Q: What does HSE give for Ce1 Cl6 Rb2 (space group Fm3̄m, cubic)?
A: The calculated bandgap is 3.33 eV.

Q: What does GW (G0W0@r2SCAN) give for H3 Na1 O3 Zn1 (space group P4₂bc, tetragonal)?
A: The calculated bandgap is 6.70 eV.